First-principles data

compound & space group & case & theory & remark & surface energy [J/m²] \\
\hline
K2Au3(1 0 0) surface & Immm, No. 71 & 7.3 Å film & GGA-PBE & doubtful: it includes the strain energy of another functional's geometry & 0.37 \\